Relaxed structures from a DFT study of the ligand transfer F* + AlH(CH3)2 → H* + AlF(CH3)2, which hands H to a top Al atom (originally bonded to 4 F and 2 O) on amorphous AlOF

They can include metastable forms and reference structures, such as a clean host or a free molecule. Learned potentials proposed many of the starting structures, and made any amorphous part.

A slab (Al37C2F36H7O36), relaxed in r2SCAN+rVV10 with the first 50 atoms held:
118
Lattice="11.8 0 0 0 11.8 0 0 0 27.5" pbc="T T F"
F 10.697 7.894 6
F 9.956 0.698 6.312
F 0.081 10.541 6.388
F 7.578 2.884 6.626
F 10.168 3.12 6.922
Al 11.182 9.065 7.038
F 0.736 4.896 7.112
F 4.406 11.67 7.09
F 0.494 1.266 7.216
F 5.581 4.692 7.21
Al 8.903 1.732 7.39
Al 10.992 11.716 7.613
F 3.149 5.864 7.743
O 7.801 0.434 7.751
O 10.007 10.14 7.834
Al 11.315 3.894 7.93
F 7.989 8.231 7.868
F 2.638 10.022 7.952
Al 6.657 3.512 8.078
O 0.449 8.503 8.326
O 5.63 2.116 8.474
Al 1.987 4.706 8.517
Al 3.735 11.307 8.586
O 10.121 1.186 8.706
Al 4.669 5.369 8.722
Al 6.506 0.613 8.793
F 8.25 3.054 8.789
O 0.904 3.211 8.783
F 10.396 4.955 8.819
Al 1.187 1.349 8.881
O 0.516 11.398 8.9
O 2.969 1.115 9.017
O 3.532 3.892 8.958
O 5.281 7.063 9.12
Al 8.951 9.459 9.069
Al 6.886 7.761 9.151
Al 1.305 9.852 9.228
F 1.041 6.029 9.378
O 5.343 11.234 9.398
Al 4.187 2.355 9.492
O 6.14 4.533 9.494
Al 11.675 7.544 9.806
O 9.956 8.141 9.762
O 7.263 9.385 9.835
O 7.86 6.577 10.014
F 2.766 10.49 10.148
Al 9.255 0.782 10.188
F 3.42 5.972 10.242
F 9.342 10.8 10.253
O 7.462 0.971 10.381
F 0.763 1.458 10.581
O 0.729 8.902 10.718
Al 5.915 10.278 10.807
Al 6.994 5.259 10.901
Al 4.431 7.226 10.888
Al 9.283 7.037 11.048
O 4.853 8.915 10.975
O 4.984 2.056 11.058
O 11 6.366 11.148
Al 6.72 2.139 11.514
F 2.427 3.481 11.498
O 10.024 1.209 11.65
O 7.489 3.7 11.736
O 5.575 6.072 11.683
F 0.006 3.482 11.752
F 2.732 1.142 11.994
O 4.719 11.15 12.003
Al 1.182 2.127 12.121
Al 11.632 5.16 12.24
O 3.221 7.778 12.228
O 8.236 5.952 12.297
Al 3.737 9.598 12.28
O 9.212 8.177 12.428
Al 0.616 9.386 12.403
F 6.877 9.832 12.392
Al 4.487 1.062 12.55
O 1.414 5.418 12.948
O 2.115 10.224 12.867
Al 10.561 0.345 13.04
O 10.985 10.268 12.988
O 0.55 0.785 13.11
O 6.326 1.289 13.061
Al 2.829 4.158 13.109
F 10.261 4.698 13.206
F 0.698 7.877 13.246
F 4.102 2.906 13.327
Al 8.322 4.436 13.283
Al 9.301 9.705 13.305
Al 5.427 5.988 13.425
O 8.814 11.403 13.42
Al 2.365 6.865 13.481
F 1.654 2.969 13.718
O 3.764 5.537 13.686
Al 8.182 7.251 13.655
F 6.518 4.731 13.943
O 6.356 7.41 13.894
F 4.673 9.341 13.87
Al 1.871 11.668 13.884
Al 6.436 9.207 14.034
Al 7.427 0.418 14.082
F 3.534 0.49 14.093
F 8.532 2.988 14.112
H 10.413 1.141 14.547
O 8.181 8.918 14.481
F 8.644 5.911 14.679
F 6.442 10.881 14.727
F 2.486 7.466 15.026
F 1.384 11.298 15.416
F 7.977 1.018 15.605
Al 9.783 1.12 16.115
H 10.779 3.459 16.313
H 9.583 10.353 16.319
C 10.093 2.859 16.918
H 11.152 10.917 16.895
C 10.085 11.155 16.872
H 9.162 3.428 16.986
H 10.516 2.794 17.923
H 9.717 11.09 17.901

A slab (Al37C2F36H7O36), relaxed in r2SCAN+rVV10 with the first 50 atoms held:
118
Lattice="11.8 0 0 0 11.8 0 0 0 27.5" pbc="T T F"
F 10.697 7.894 6
F 9.956 0.698 6.312
F 0.081 10.541 6.388
F 7.578 2.884 6.626
F 10.168 3.12 6.922
Al 11.182 9.065 7.038
F 0.736 4.896 7.112
F 4.406 11.67 7.09
F 0.494 1.266 7.216
F 5.581 4.692 7.21
Al 8.903 1.732 7.39
Al 10.992 11.716 7.613
F 3.149 5.864 7.743
O 7.801 0.434 7.751
O 10.007 10.14 7.834
Al 11.315 3.894 7.93
F 7.989 8.231 7.868
F 2.638 10.022 7.952
Al 6.657 3.512 8.078
O 0.449 8.503 8.326
O 5.63 2.116 8.474
Al 1.987 4.706 8.517
Al 3.735 11.307 8.586
O 10.121 1.186 8.706
Al 4.669 5.369 8.722
Al 6.506 0.613 8.793
F 8.25 3.054 8.789
O 0.904 3.211 8.783
F 10.396 4.955 8.819
Al 1.187 1.349 8.881
O 0.516 11.398 8.9
O 2.969 1.115 9.017
O 3.532 3.892 8.958
O 5.281 7.063 9.12
Al 8.951 9.459 9.069
Al 6.886 7.761 9.151
Al 1.305 9.852 9.228
F 1.041 6.029 9.378
O 5.343 11.234 9.398
Al 4.187 2.355 9.492
O 6.14 4.533 9.494
Al 11.675 7.544 9.806
O 9.956 8.141 9.762
O 7.263 9.385 9.835
O 7.86 6.577 10.014
F 2.766 10.49 10.148
Al 9.255 0.782 10.188
F 3.42 5.972 10.242
F 9.342 10.8 10.253
O 7.462 0.971 10.381
F 0.812 1.491 10.623
O 0.759 8.888 10.703
Al 5.928 10.292 10.813
Al 6.977 5.277 10.869
Al 4.44 7.227 10.909
O 4.883 8.916 10.989
O 4.936 2.024 11.068
Al 9.301 7.051 11.069
O 10.996 6.38 11.204
Al 6.669 2.098 11.491
F 2.476 3.427 11.533
O 10.04 1.265 11.604
O 7.436 3.68 11.63
O 5.607 6.078 11.704
F 0.052 3.611 11.858
O 4.722 11.159 11.996
F 2.655 1.095 12.203
Al 1.143 2.227 12.172
O 3.284 7.79 12.277
Al 3.766 9.617 12.293
O 8.281 5.929 12.403
O 9.169 8.258 12.397
Al 0.673 9.402 12.37
F 6.95 9.932 12.365
Al 11.589 5.304 12.504
Al 4.533 1.044 12.628
O 2.135 10.291 12.817
O 10.993 10.282 12.828
Al 10.612 0.292 12.872
O 1.531 5.426 12.938
O 6.353 1.29 13.042
Al 2.897 4.17 13.127
Al 8.301 4.21 13.092
O 0.449 0.898 13.203
F 10.071 4.361 13.154
F 0.838 7.947 13.257
Al 9.308 9.798 13.323
F 4.155 2.898 13.353
Al 5.529 6.008 13.457
Al 2.444 6.853 13.517
Al 8.202 7.35 13.639
O 9.02 11.581 13.633
O 3.876 5.53 13.722
F 1.71 3.002 13.776
H 11.181 6.258 13.849
Al 1.924 11.77 13.812
F 8.401 2.661 13.88
O 6.405 7.474 13.906
F 4.708 9.389 13.883
F 6.705 4.763 13.994
Al 6.475 9.341 14.034
F 3.63 0.462 14.166
Al 7.562 0.72 14.235
O 8.198 9.022 14.469
F 6.531 10.998 14.641
F 8.966 6.393 14.919
F 2.451 7.331 15.112
H 11.047 9.003 15.214
F 1.396 11.299 15.306
Al 10.752 6.427 15.462
F 7.631 1.187 15.815
H 10.567 3.916 15.967
C 11.065 8.262 16.02
H 0.368 4.519 16.377
C 11.102 4.768 16.398
H 0.265 8.355 16.453
H 10.342 8.594 16.77
H 10.819 4.823 17.452

A slab (Al37C2F36H7O36), relaxed in r2SCAN+rVV10 with the first 50 atoms held:
118
Lattice="11.8 0 0 0 11.8 0 0 0 27.5" pbc="T T F"
F 10.697 7.894 6
F 9.956 0.698 6.312
F 0.081 10.541 6.388
F 7.578 2.884 6.626
F 10.168 3.12 6.922
Al 11.182 9.065 7.038
F 0.736 4.896 7.112
F 4.406 11.67 7.09
F 0.494 1.266 7.216
F 5.581 4.692 7.21
Al 8.903 1.732 7.39
Al 10.992 11.716 7.613
F 3.149 5.864 7.743
O 7.801 0.434 7.751
O 10.007 10.14 7.834
Al 11.315 3.894 7.93
F 7.989 8.231 7.868
F 2.638 10.022 7.952
Al 6.657 3.512 8.078
O 0.449 8.503 8.326
O 5.63 2.116 8.474
Al 1.987 4.706 8.517
Al 3.735 11.307 8.586
O 10.121 1.186 8.706
Al 4.669 5.369 8.722
Al 6.506 0.613 8.793
F 8.25 3.054 8.789
O 0.904 3.211 8.783
F 10.396 4.955 8.819
Al 1.187 1.349 8.881
O 0.516 11.398 8.9
O 2.969 1.115 9.017
O 3.532 3.892 8.958
O 5.281 7.063 9.12
Al 8.951 9.459 9.069
Al 6.886 7.761 9.151
Al 1.305 9.852 9.228
F 1.041 6.029 9.378
O 5.343 11.234 9.398
Al 4.187 2.355 9.492
O 6.14 4.533 9.494
Al 11.675 7.544 9.806
O 9.956 8.141 9.762
O 7.263 9.385 9.835
O 7.86 6.577 10.014
F 2.766 10.49 10.148
Al 9.255 0.782 10.188
F 3.42 5.972 10.242
F 9.342 10.8 10.253
O 7.462 0.971 10.381
F 0.836 1.437 10.612
O 0.756 8.881 10.705
Al 5.926 10.299 10.816
Al 6.973 5.276 10.898
Al 4.427 7.243 10.892
O 4.882 8.922 10.998
O 4.946 2.054 11.066
Al 9.28 7.061 11.068
O 10.992 6.384 11.174
Al 6.686 2.136 11.497
F 2.469 3.463 11.524
O 10.114 1.245 11.563
F 0.056 3.51 11.683
O 7.468 3.715 11.679
O 5.6 6.124 11.697
O 4.704 11.166 11.993
F 2.689 1.114 12.142
Al 1.185 2.165 12.15
Al 11.644 5.163 12.241
O 3.21 7.81 12.223
Al 3.747 9.624 12.283
O 9.141 8.292 12.351
Al 0.649 9.371 12.38
F 6.946 9.962 12.356
O 8.292 5.942 12.465
Al 4.526 1.057 12.611
O 2.11 10.263 12.845
O 10.99 10.274 12.837
Al 10.63 0.284 12.857
O 1.432 5.433 12.936
O 6.325 1.313 13.034
Al 2.864 4.178 13.128
F 10.27 4.559 13.145
O 0.479 0.866 13.208
Al 8.326 4.224 13.236
F 0.695 7.889 13.257
Al 9.276 9.829 13.263
F 4.107 2.913 13.37
Al 5.479 6.049 13.449
Al 2.381 6.877 13.482
F 8.536 2.474 13.623
Al 8.228 7.389 13.643
O 9.022 11.595 13.582
F 1.65 3.013 13.732
O 3.797 5.58 13.669
F 6.488 4.712 13.921
O 6.419 7.483 13.933
F 4.707 9.387 13.862
Al 1.896 11.711 13.874
Al 6.475 9.372 14.039
F 3.574 0.466 14.157
Al 7.598 0.78 14.174
O 8.199 9.073 14.443
F 6.539 11.038 14.626
H 8.579 4.433 14.88
F 9.333 6.739 14.853
F 2.48 7.476 15.028
F 1.353 11.255 15.363
H 11.554 3.969 15.511
F 7.663 1.293 15.744
H 0.146 5.656 15.854
Al 9.423 5.327 16.021
C 11.297 4.822 16.145
H 7.219 6.098 17.086
H 11.579 4.554 17.166
C 8.175 5.712 17.452
H 7.951 4.813 18.032
H 8.574 6.453 18.151

A slab (Al36F35HO36), relaxed in r2SCAN+rVV10 with the first 50 atoms held:
108
Lattice="11.8 0 0 0 11.8 0 0 0 27.5" pbc="T T F"
F 10.697 7.894 6
F 9.956 0.698 6.312
F 0.081 10.541 6.388
F 7.578 2.884 6.626
F 10.168 3.12 6.922
Al 11.182 9.065 7.038
F 0.736 4.896 7.112
F 4.406 11.67 7.09
F 0.494 1.266 7.216
F 5.581 4.692 7.21
Al 8.903 1.732 7.39
Al 10.992 11.716 7.613
F 3.149 5.864 7.743
O 7.801 0.434 7.751
O 10.007 10.14 7.834
Al 11.315 3.894 7.93
F 7.989 8.231 7.868
F 2.638 10.022 7.952
Al 6.657 3.512 8.078
O 0.449 8.503 8.326
O 5.63 2.116 8.474
Al 1.987 4.706 8.517
Al 3.735 11.307 8.586
O 10.121 1.186 8.706
Al 4.669 5.369 8.722
Al 6.506 0.613 8.793
F 8.25 3.054 8.789
O 0.904 3.211 8.783
F 10.396 4.955 8.819
Al 1.187 1.349 8.881
O 0.516 11.398 8.9
O 2.969 1.115 9.017
O 3.532 3.892 8.958
O 5.281 7.063 9.12
Al 8.951 9.459 9.069
Al 6.886 7.761 9.151
Al 1.305 9.852 9.228
F 1.041 6.029 9.378
O 5.343 11.234 9.398
Al 4.187 2.355 9.492
O 6.14 4.533 9.494
Al 11.675 7.544 9.806
O 9.956 8.141 9.762
O 7.263 9.385 9.835
O 7.86 6.577 10.014
F 2.766 10.49 10.148
Al 9.255 0.782 10.188
F 3.42 5.972 10.242
F 9.342 10.8 10.253
O 7.462 0.971 10.381
F 0.778 1.493 10.621
O 0.76 8.885 10.707
Al 5.931 10.289 10.813
Al 6.993 5.253 10.892
Al 4.442 7.228 10.889
Al 9.309 7.019 11.041
O 4.894 8.911 10.998
O 4.943 2.009 11.074
O 11.026 6.387 11.136
Al 6.685 2.099 11.524
F 2.382 3.406 11.524
O 10.028 1.205 11.629
O 5.592 6.074 11.692
O 7.374 3.688 11.769
F 11.7 3.556 11.93
O 4.727 11.147 12.005
F 2.627 1.077 12.207
Al 1.072 2.199 12.192
O 3.262 7.784 12.247
O 8.303 5.881 12.296
Al 3.77 9.598 12.301
Al 11.649 5.306 12.394
O 9.194 8.168 12.419
Al 0.673 9.35 12.389
F 6.963 9.894 12.408
Al 4.513 1.038 12.615
O 2.132 10.249 12.841
Al 10.59 0.227 12.893
O 1.536 5.443 12.877
O 10.994 10.22 12.873
O 6.377 1.24 13.059
Al 2.852 4.155 13.109
O 0.428 0.846 13.214
F 4.116 2.885 13.324
Al 8.145 4.412 13.314
F 0.736 7.864 13.261
Al 9.316 9.695 13.325
Al 5.436 6.012 13.435
Al 2.431 6.858 13.503
H 10.624 5.28 13.584
O 8.985 11.465 13.622
O 3.807 5.521 13.727
Al 8.232 7.22 13.661
F 1.664 2.999 13.769
Al 1.919 11.742 13.819
F 8.922 3.083 13.924
O 6.409 7.408 13.876
F 4.731 9.339 13.87
F 6.465 4.693 13.988
Al 6.494 9.214 14.041
F 3.632 0.445 14.158
Al 7.489 0.484 14.217
O 8.237 8.891 14.501
F 8.573 5.827 14.676
F 6.532 10.855 14.741
F 2.552 7.497 15.03
F 1.412 11.297 15.326
F 7.701 1.285 15.631

A slab (Al37C2F36H7O36), relaxed in r2SCAN+rVV10 with the first 50 atoms held:
118
Lattice="11.8 0 0 0 11.8 0 0 0 27.5" pbc="T T F"
F 10.697 7.894 6
F 9.956 0.698 6.312
F 0.081 10.541 6.388
F 7.578 2.884 6.626
F 10.168 3.12 6.922
Al 11.182 9.065 7.038
F 0.736 4.896 7.112
F 4.406 11.67 7.09
F 0.494 1.266 7.216
F 5.581 4.692 7.21
Al 8.903 1.732 7.39
Al 10.992 11.716 7.613
F 3.149 5.864 7.743
O 7.801 0.434 7.751
O 10.007 10.14 7.834
Al 11.315 3.894 7.93
F 7.989 8.231 7.868
F 2.638 10.022 7.952
Al 6.657 3.512 8.078
O 0.449 8.503 8.326
O 5.63 2.116 8.474
Al 1.987 4.706 8.517
Al 3.735 11.307 8.586
O 10.121 1.186 8.706
Al 4.669 5.369 8.722
Al 6.506 0.613 8.793
F 8.25 3.054 8.789
O 0.904 3.211 8.783
F 10.396 4.955 8.819
Al 1.187 1.349 8.881
O 0.516 11.398 8.9
O 2.969 1.115 9.017
O 3.532 3.892 8.958
O 5.281 7.063 9.12
Al 8.951 9.459 9.069
Al 6.886 7.761 9.151
Al 1.305 9.852 9.228
F 1.041 6.029 9.378
O 5.343 11.234 9.398
Al 4.187 2.355 9.492
O 6.14 4.533 9.494
Al 11.675 7.544 9.806
O 9.956 8.141 9.762
O 7.263 9.385 9.835
O 7.86 6.577 10.014
F 2.766 10.49 10.148
Al 9.255 0.782 10.188
F 3.42 5.972 10.242
F 9.342 10.8 10.253
O 7.462 0.971 10.381
F 0.753 1.465 10.577
O 0.729 8.904 10.718
Al 5.915 10.28 10.805
Al 6.998 5.255 10.907
Al 4.434 7.225 10.887
Al 9.286 7.032 11.048
O 4.862 8.913 10.981
O 4.98 2.055 11.055
O 11.005 6.371 11.142
Al 6.714 2.139 11.507
F 2.425 3.482 11.493
O 10.011 1.209 11.657
O 7.479 3.694 11.742
O 5.576 6.07 11.683
F 0 3.49 11.761
F 2.73 1.145 11.984
O 4.714 11.151 12.001
Al 1.181 2.134 12.116
Al 11.646 5.175 12.244
O 3.224 7.78 12.226
O 8.246 5.939 12.308
Al 3.736 9.598 12.278
O 9.204 8.182 12.42
Al 0.617 9.383 12.403
F 6.878 9.861 12.401
Al 4.478 1.064 12.542
O 1.432 5.424 12.938
O 2.115 10.222 12.866
Al 10.57 0.346 13.035
O 6.324 1.281 13.05
O 10.986 10.27 12.989
O 0.553 0.779 13.09
Al 2.833 4.162 13.105
F 0.696 7.876 13.246
F 4.105 2.905 13.321
Al 8.326 4.422 13.315
F 10.314 4.766 13.256
Al 9.302 9.703 13.303
Al 5.428 5.99 13.425
O 8.826 11.404 13.443
Al 2.373 6.868 13.482
F 1.658 2.97 13.713
O 3.767 5.54 13.691
Al 8.184 7.254 13.654
O 6.355 7.417 13.882
F 4.671 9.347 13.87
Al 1.865 11.667 13.879
F 6.505 4.741 13.961
Al 6.432 9.202 14.032
Al 7.401 0.38 14.062
F 3.525 0.492 14.089
H 8.579 3.127 14.164
O 8.178 8.926 14.477
F 10.391 1.224 14.621
F 8.646 5.968 14.716
F 6.435 10.87 14.752
F 2.491 7.48 15.023
F 1.358 11.295 15.405
F 7.895 1.143 15.531
Al 9.626 1.254 16.24
H 10.547 3.612 16.464
H 9.397 10.498 16.456
C 9.835 3.006 17.033
H 8.893 3.562 17.036
H 10.975 11.045 17.009
C 9.91 11.295 17.006
H 9.563 11.226 18.041
H 10.193 2.966 18.064

A slab (Al37C2F36H7O36), relaxed in r2SCAN+rVV10 with the first 50 atoms held:
118
Lattice="11.8 0 0 0 11.8 0 0 0 27.5" pbc="T T F"
F 10.697 7.894 6
F 9.956 0.698 6.312
F 0.081 10.541 6.388
F 7.578 2.884 6.626
F 10.168 3.12 6.922
Al 11.182 9.065 7.038
F 0.736 4.896 7.112
F 4.406 11.67 7.09
F 0.494 1.266 7.216
F 5.581 4.692 7.21
Al 8.903 1.732 7.39
Al 10.992 11.716 7.613
F 3.149 5.864 7.743
O 7.801 0.434 7.751
O 10.007 10.14 7.834
Al 11.315 3.894 7.93
F 7.989 8.231 7.868
F 2.638 10.022 7.952
Al 6.657 3.512 8.078
O 0.449 8.503 8.326
O 5.63 2.116 8.474
Al 1.987 4.706 8.517
Al 3.735 11.307 8.586
O 10.121 1.186 8.706
Al 4.669 5.369 8.722
Al 6.506 0.613 8.793
F 8.25 3.054 8.789
O 0.904 3.211 8.783
F 10.396 4.955 8.819
Al 1.187 1.349 8.881
O 0.516 11.398 8.9
O 2.969 1.115 9.017
O 3.532 3.892 8.958
O 5.281 7.063 9.12
Al 8.951 9.459 9.069
Al 6.886 7.761 9.151
Al 1.305 9.852 9.228
F 1.041 6.029 9.378
O 5.343 11.234 9.398
Al 4.187 2.355 9.492
O 6.14 4.533 9.494
Al 11.675 7.544 9.806
O 9.956 8.141 9.762
O 7.263 9.385 9.835
O 7.86 6.577 10.014
F 2.766 10.49 10.148
Al 9.255 0.782 10.188
F 3.42 5.972 10.242
F 9.342 10.8 10.253
O 7.462 0.971 10.381
F 0.782 1.496 10.623
O 0.76 8.885 10.705
Al 5.939 10.282 10.83
Al 6.996 5.252 10.885
Al 4.446 7.225 10.893
Al 9.308 7.016 11.033
O 4.899 8.908 11.002
O 4.933 2.008 11.069
O 11.027 6.396 11.141
Al 6.675 2.108 11.501
F 2.384 3.399 11.525
O 10.033 1.2 11.626
O 7.376 3.685 11.749
O 5.598 6.07 11.692
F 11.7 3.565 11.938
O 4.756 11.138 12.019
F 2.63 1.067 12.216
Al 1.07 2.202 12.194
O 3.265 7.78 12.247
O 8.33 5.856 12.272
Al 3.778 9.591 12.31
Al 11.662 5.318 12.4
O 9.138 8.171 12.411
Al 0.667 9.351 12.387
F 6.99 9.793 12.549
Al 4.526 1.036 12.619
O 2.131 10.248 12.832
O 10.97 10.208 12.849
Al 10.594 0.221 12.889
O 1.553 5.442 12.868
O 6.377 1.27 13.038
Al 2.863 4.154 13.108
O 0.429 0.842 13.21
F 4.121 2.883 13.325
Al 8.156 4.384 13.291
F 0.737 7.864 13.256
Al 9.267 9.709 13.28
Al 5.454 6.006 13.436
Al 2.44 6.855 13.505
H 10.662 5.323 13.609
Al 8.239 7.175 13.627
O 8.983 11.47 13.619
O 3.822 5.521 13.73
F 1.669 2.999 13.77
Al 1.93 11.745 13.808
F 8.974 3.063 13.861
O 6.455 7.389 13.864
F 4.67 9.325 13.898
F 6.477 4.671 13.97
F 3.647 0.44 14.157
Al 7.499 0.529 14.185
Al 6.388 9.171 14.281
F 8.591 5.772 14.635
O 8.382 8.829 14.618
F 6.55 10.931 14.681
F 2.533 7.477 15.039
F 1.417 11.302 15.316
F 7.692 1.396 15.566
F 6.374 8.918 16.06
Al 8.16 8.869 16.515
H 9.805 10.81 16.729
H 7.806 6.36 17.032
H 8.188 11.414 17.04
H 9.511 6.765 17.123
C 8.842 10.553 17.186
C 8.505 7.144 17.327
H 9.037 10.478 18.26
H 8.431 7.248 18.414

A slab (Al36F35HO36), relaxed in r2SCAN+rVV10 with the first 50 atoms held:
108
Lattice="11.8 0 0 0 11.8 0 0 0 27.5" pbc="T T F"
F 10.697 7.894 6
F 9.956 0.698 6.312
F 0.081 10.541 6.388
F 7.578 2.884 6.626
F 10.168 3.12 6.922
Al 11.182 9.065 7.038
F 0.736 4.896 7.112
F 4.406 11.67 7.09
F 0.494 1.266 7.216
F 5.581 4.692 7.21
Al 8.903 1.732 7.39
Al 10.992 11.716 7.613
F 3.149 5.864 7.743
O 7.801 0.434 7.751
O 10.007 10.14 7.834
Al 11.315 3.894 7.93
F 7.989 8.231 7.868
F 2.638 10.022 7.952
Al 6.657 3.512 8.078
O 0.449 8.503 8.326
O 5.63 2.116 8.474
Al 1.987 4.706 8.517
Al 3.735 11.307 8.586
O 10.121 1.186 8.706
Al 4.669 5.369 8.722
Al 6.506 0.613 8.793
F 8.25 3.054 8.789
O 0.904 3.211 8.783
F 10.396 4.955 8.819
Al 1.187 1.349 8.881
O 0.516 11.398 8.9
O 2.969 1.115 9.017
O 3.532 3.892 8.958
O 5.281 7.063 9.12
Al 8.951 9.459 9.069
Al 6.886 7.761 9.151
Al 1.305 9.852 9.228
F 1.041 6.029 9.378
O 5.343 11.234 9.398
Al 4.187 2.355 9.492
O 6.14 4.533 9.494
Al 11.675 7.544 9.806
O 9.956 8.141 9.762
O 7.263 9.385 9.835
O 7.86 6.577 10.014
F 2.766 10.49 10.148
Al 9.255 0.782 10.188
F 3.42 5.972 10.242
F 9.342 10.8 10.253
O 7.462 0.971 10.381
F 0.794 1.452 10.613
O 0.757 8.883 10.707
Al 5.928 10.292 10.814
Al 7.003 5.251 10.908
Al 4.443 7.226 10.89
O 4.893 8.91 11.004
O 4.958 2.033 11.076
O 11.013 6.386 11.145
Al 9.285 7.037 11.055
Al 6.709 2.127 11.524
F 2.425 3.424 11.52
O 10.038 1.217 11.626
O 7.466 3.691 11.743
O 5.583 6.07 11.684
F 11.783 3.51 11.773
O 4.716 11.152 11.998
F 2.654 1.085 12.165
Al 1.132 2.158 12.166
O 3.23 7.788 12.228
Al 11.665 5.208 12.258
O 8.264 5.934 12.307
Al 3.754 9.602 12.288
O 9.193 8.199 12.421
Al 0.66 9.347 12.388
F 6.946 9.924 12.401
Al 4.524 1.045 12.604
O 2.118 10.246 12.842
Al 10.6 0.228 12.883
O 1.471 5.421 12.916
O 10.991 10.228 12.876
O 6.377 1.249 13.052
Al 2.855 4.148 13.116
O 0.448 0.835 13.204
F 4.111 2.88 13.347
Al 8.326 4.421 13.326
F 10.369 4.848 13.308
F 0.713 7.86 13.257
Al 9.302 9.719 13.328
Al 5.452 6.003 13.429
Al 2.408 6.855 13.487
O 8.986 11.489 13.611
F 1.651 2.988 13.744
O 3.794 5.531 13.69
Al 8.19 7.263 13.657
Al 1.908 11.714 13.846
O 6.368 7.447 13.862
F 4.693 9.368 13.869
F 6.525 4.747 13.964
Al 6.458 9.245 14.034
F 3.605 0.45 14.149
H 8.687 3.099 14.098
Al 7.484 0.496 14.212
O 8.198 8.938 14.489
F 8.632 5.975 14.72
F 6.498 10.889 14.732
F 2.523 7.477 15.021
F 1.389 11.274 15.349
F 7.747 1.274 15.631
